Calculated properties

1. Sb4SeTe5 in C2/m, (010) surface, 8.5 Å film: revPBE electron affinity 3.73 eV
2. Ga5P3As2 in R3m, (11-20) face, 4.0 Å film: HSE03 electron affinity 3.53 eV
3. C in Fd-3m, (1 1 0) face, 5.0 Å film, hydrogen-capped: HSE06@PBE electron affinity 0.92 eV
4. corundum-type Ga2O3, (0001) face, 6.7 Å film: PBE0@PBE electron affinity 3.25 eV; vs experimental value: Ga2O3 (C2/m): electron affinity = 4 eV (approximate)
5. BiKO3 in R-3c, (11-20) face, 6.0 Å film: SCAN electron affinity 5.63 eV
6. BiSbSeTe2 in R3m, sheet, 2 layers: HSEsol (remark: doubtful) electron affinity 5.08 eV
7. Zn2BeS3 in P3m1, (11-20) face, 5.5 Å film: HSE06@PBE electron affinity 3.43 eV
8. Ge-IV, (1 1 0) face, 7.3 Å film, hydrogen-capped: PBEsol+D3(BJ) electron affinity 3.77 eV